Computed values

When NiPrGe (I4_1md, no. 109) is calculated with PBE, the E_form is -0.70 eV per atom. We ran r2SCANh on LuSI (Pmmn, no. 59) and found that its E_form is -2.06 eV per atom. When VRb2F5 (P4/mmm, no. 123) is calculated with r2SCAN+U, the E_form is -3.19 eV per atom. When C5H2NBrCl4 (P1, no. 1) is calculated with r2SCAN+rVV10, the E_form is -0.04 eV per atom. We ran r2SCAN on Au2Mg (Cmmm, no. 65) and found that its E_form is -0.46 eV per atom. We ran r2SCAN on GaTl4LiO4 (I-4, no. 82) and found that its E_form is -1.17 eV per atom. In experiments on FeF3 (R-3c), the formation enthalpy is -1042 kJ/mol (trigonal). We ran PBE+U on α-FeF3 and found that its E_form is -2.65 eV per atom. When NpRu3B2 (P6/mmm) is calculated with r2SCAN, the E_form is -0.48 eV per atom.